DFT results

When one Mo atom on free-standing monolayer 1H-MoS2 with two S vacancies, one in each face and as close as they can be, at 6% biaxial tension (where it lands) is calculated with r2SCAN+rVV10 (remark: the spin state depends on the k-mesh), the Hirshfeld spin moment of Mo is 0.50 μB and the net magnetic moment (spin) is 0 μB.